Within r2SCAN shifted to the HSE06 gap, Cu6MnS8Ta (#115) is found to have a refractive index at long wavelengths of 2.86, an electronic permittivity of 8.19, a refractive index at 589 nm of 2.53, a birefringence at long wavelengths of 0.092, a birefringence at 589 nm of 0.056 and an onset of direct absorption at 1 per μm of 1.17 eV.
CuMg30O32Ti (#123) was studied in r2SCAN+U shifted to the HSE06 gap, where its refractive index at long wavelengths equals 1.70, its electronic permittivity equals 2.88, its refractive index at 589 nm equals 1.71, its birefringence at long wavelengths equals 0.034, its birefringence at 589 nm equals 0.041 and its Abbe number equals 58.
Na3O6OsSr2 (#12) was studied in r2SCAN shifted to the HSE06 gap, where its refractive index at long wavelengths equals 1.92, its electronic permittivity equals 3.67, its refractive index at 589 nm equals 1.98, its birefringence at long wavelengths equals 0.043, its birefringence at 589 nm equals 0.039 and its Abbe number equals 16.
Within r2SCAN+rVV10 shifted to the HSE06 gap, Cl6CsNaSe (#149) is found to have a refractive index at long wavelengths of 1.90, an electronic permittivity of 3.61, a refractive index at 589 nm of 2.00, a birefringence at long wavelengths of 0.007, a birefringence at 589 nm of 0.005 and a Abbe number of 11.
Ba3O4Pt (#139) was studied in r2SCAN shifted to the HSE06 gap, where its refractive index at long wavelengths equals 2.19, its electronic permittivity equals 4.78, its refractive index at 589 nm equals 2.27, its birefringence at long wavelengths equals 0.118, its birefringence at 589 nm equals 0.143 and its Abbe number equals 18.
Within r2SCAN shifted to the HSE06 gap, IrO6SiSr (#149) is found to have a refractive index at long wavelengths of 2.32, an electronic permittivity of 5.39, a refractive index at 589 nm of 2.95, a birefringence at long wavelengths of 0.420, a birefringence at 589 nm of 1.503 and an onset of direct absorption at 1 per μm of 1.71 eV.
VCrAl (C2/m) was studied in r2SCAN shifted to the HSE06 gap, where its refractive index at long wavelengths equals 5.28, its electronic permittivity equals 27.9, its refractive index at 589 nm equals 5.53, its birefringence at long wavelengths equals 0.222, its birefringence at 589 nm equals 1.474 and its onset of direct absorption at 1 per μm equals 0.78 eV.
PtGeS4 (P2/m) was studied in r2SCAN+rVV10 shifted to the HSE06 gap, where its refractive index at long wavelengths equals 3.14, its electronic permittivity equals 9.87, its refractive index at 589 nm equals 3.75, its birefringence at long wavelengths equals 0.355, its birefringence at 589 nm equals 0.386 and its onset of direct absorption at 1 per μm equals 2.17 eV.
Al2Cu3O18Se6 (#14) was studied in r2SCAN shifted to the HSE06 gap, where its refractive index at long wavelengths equals 1.90, its electronic permittivity equals 3.61, its refractive index at 589 nm equals 1.95, its birefringence at long wavelengths equals 0.056, its birefringence at 589 nm equals 0.047 and its Abbe number equals 20.
BaCa2Mo2O12Sr3 (#160) was studied in r2SCAN shifted to the HSE06 gap, where its refractive index at long wavelengths equals 2.11, its electronic permittivity equals 4.44, its refractive index at 589 nm equals 2.19, its birefringence at long wavelengths equals 0.006, its birefringence at 589 nm equals 0.008 and its Abbe number equals 18.
Within r2SCAN+rVV10 shifted to the HSE06 gap, Cs2InSb (#38) is found to have a refractive index at long wavelengths of 3.01, an electronic permittivity of 9.08, a refractive index at 589 nm of 3.17, a birefringence at long wavelengths of 0.852, a birefringence at 589 nm of 1.773 and an onset of direct absorption at 1 per μm of 0.60 eV.
H7NaO16S4 (#1) was studied in r2SCAN+rVV10 shifted to the HSE06 gap, where its refractive index at long wavelengths equals 1.53, its electronic permittivity equals 2.34, its refractive index at 589 nm equals 1.54, its birefringence at long wavelengths equals 0.063, its birefringence at 589 nm equals 0.065 and its Abbe number equals 89.
Cl8Li3Pu2 (#2) was studied in r2SCAN shifted to the HSE06 gap, where its refractive index at long wavelengths equals 2.71, its electronic permittivity equals 7.36, its refractive index at 589 nm equals 1.87, its birefringence at long wavelengths equals 1.987, its birefringence at 589 nm equals 0.211 and its onset of direct absorption at 1 per μm equals 0.42 eV.
Within r2SCAN+rVV10 shifted to the HSE06 gap, Br6CsNaPu (#163) is found to have a refractive index at long wavelengths of 1.74, an electronic permittivity of 3.01, a refractive index at 589 nm of 1.81, a birefringence at long wavelengths of 0.039, a birefringence at 589 nm of 0.073 and an onset of direct absorption at 1 per μm of 2.38 eV.
Cl6PbRu (#12) was studied in r2SCAN+rVV10 shifted to the HSE06 gap, where its refractive index at long wavelengths equals 2.25, its electronic permittivity equals 5.07, its refractive index at 589 nm equals 2.55, its birefringence at long wavelengths equals 0.412, its birefringence at 589 nm equals 0.783 and its onset of direct absorption at 1 per μm equals 1.77 eV.
Within r2SCAN+rVV10 shifted to the HSE06 gap, GaTe (#166) is found to have a refractive index at long wavelengths of 2.99, an electronic permittivity of 8.95, a refractive index at 589 nm of 3.40, a birefringence at long wavelengths of 0.083, a birefringence at 589 nm of 0.071 and an onset of direct absorption at 1 per μm of 1.76 eV. Experiment gives GaTe (C2/m) an electronic permittivity of 6.2.
Er2K3PmTe6 (#12) was studied in r2SCAN+rVV10 shifted to the HSE06 gap, where its refractive index at long wavelengths equals 2.50, its electronic permittivity equals 6.23, its refractive index at 589 nm equals 2.79, its birefringence at long wavelengths equals 0.176, its birefringence at 589 nm equals 0.315 and its onset of direct absorption at 1 per μm equals 2.86 eV.
Within r2SCAN shifted to the HSE06 gap, lammerite (Cu3(AsO4)2) (P21/c) is found to have a refractive index at long wavelengths of 1.96, an electronic permittivity of 3.85, a refractive index at 589 nm of 2.02, a birefringence at long wavelengths of 0.174, a birefringence at 589 nm of 0.203 and a Abbe number of 22. Experimentally, Cu3(AsO4)2 (P21/c) has a refractive index of 1.9 (lammerite, at 589 nm).
Within r2SCAN shifted to the HSE06 gap, Sr4HfTi3O12 (Cmmm) is found to have a refractive index at long wavelengths of 2.15, an electronic permittivity of 4.61, a refractive index at 589 nm of 2.22, a birefringence at long wavelengths of 0.008, a birefringence at 589 nm of 0.006 and a Abbe number of 22.
Within r2SCAN shifted to the HSE06 gap, Sr2Pb3O8 (C2/m) is found to have a refractive index at long wavelengths of 2.03, an electronic permittivity of 4.14, a refractive index at 589 nm of 2.13, a birefringence at long wavelengths of 0.058, a birefringence at 589 nm of 0.052 and an onset of direct absorption at 1 per μm of 2.83 eV.
As2Ba2CoO8 (#2) was studied in r2SCAN+U shifted to the HSE06 gap, where its refractive index at long wavelengths equals 1.73, its electronic permittivity equals 3.00, its refractive index at 589 nm equals 1.75, its birefringence at long wavelengths equals 0.045, its birefringence at 589 nm equals 0.048 and its Abbe number equals 48.
CeO6PtSr2 (#14) was studied in r2SCAN shifted to the HSE06 gap, where its refractive index at long wavelengths equals 2.22, its electronic permittivity equals 4.91, its refractive index at 589 nm equals 2.31, its birefringence at long wavelengths equals 0.009, its birefringence at 589 nm equals 0.011 and its Abbe number equals 17.
C2H12Cl6N6Sn (#15) was studied in r2SCAN+rVV10 shifted to the HSE06 gap, where its refractive index at long wavelengths equals 1.68, its electronic permittivity equals 2.81, its refractive index at 589 nm equals 1.70, its birefringence at long wavelengths equals 0.101, its birefringence at 589 nm equals 0.105 and its Abbe number equals 39.
Within r2SCAN+U shifted to the HSE06 gap, TlMn3(BO3)4 (C2) is found to have a refractive index at long wavelengths of 2.10, an electronic permittivity of 4.41, a refractive index at 589 nm of 2.26, a birefringence at long wavelengths of 0.285, a birefringence at 589 nm of 0.325 and an onset of direct absorption at 1 per μm of 2.37 eV.
Ag2F8Zr (#164) was studied in r2SCAN shifted to the HSE06 gap, where its refractive index at long wavelengths equals 2.11, its electronic permittivity equals 4.45, its refractive index at 589 nm equals 2.58, its birefringence at long wavelengths equals 1.239, its birefringence at 589 nm equals 2.113 and its Abbe number equals 1.8.
C18H46Cl2N2O2Si2 (P-1) was studied in r2SCAN+rVV10 shifted to the HSE06 gap, where its refractive index at long wavelengths equals 1.59, its electronic permittivity equals 2.51, its refractive index at 589 nm equals 1.60, its birefringence at long wavelengths equals 0.016, its birefringence at 589 nm equals 0.018 and its Abbe number equals 60.
Within r2SCAN+rVV10 shifted to the HSE06 gap, Bi2HgF12 (P-1) is found to have a refractive index at long wavelengths of 1.67, an electronic permittivity of 2.79, a refractive index at 589 nm of 1.71, a birefringence at long wavelengths of 0.025, a birefringence at 589 nm of 0.027 and a Abbe number of 24.
Ba4O6Rh (#167) was studied in r2SCAN shifted to the HSE06 gap, where its refractive index at long wavelengths equals 2.28, its electronic permittivity equals 5.18, its refractive index at 589 nm equals 1.84, its birefringence at long wavelengths equals 0.137, its birefringence at 589 nm equals 0.092 and its onset of direct absorption at 1 per μm equals 1.57 eV.
Within r2SCAN shifted to the HSE06 gap, Eu2IrH5 (I4mm) is found to have a refractive index at long wavelengths of 3.17, an electronic permittivity of 10.1, a refractive index at 589 nm of 2.55, a birefringence at long wavelengths of 0.027, a birefringence at 589 nm of 0.191 and an onset of direct absorption at 1 per μm of 1.06 eV.
Within r2SCAN shifted to the HSE06 gap, CuOSY (#59) is found to have a refractive index at long wavelengths of 2.33, an electronic permittivity of 5.42, a refractive index at 589 nm of 2.46, a birefringence at long wavelengths of 0.068, a birefringence at 589 nm of 0.057 and an onset of direct absorption at 1 per μm of 2.60 eV.
CsLuSe2 (#166) was studied in r2SCAN+rVV10 shifted to the HSE06 gap, where its refractive index at long wavelengths equals 2.31, its electronic permittivity equals 5.32, its refractive index at 589 nm equals 2.44, its birefringence at long wavelengths equals 0.057, its birefringence at 589 nm equals 0.080 and its Abbe number equals 12.
LiO4PRa (#159) was studied in r2SCAN shifted to the HSE06 gap, where its refractive index at long wavelengths equals 1.65, its electronic permittivity equals 2.71, its refractive index at 589 nm equals 1.66, its birefringence at long wavelengths equals 0.006, its birefringence at 589 nm equals 0.007 and its Abbe number equals 73.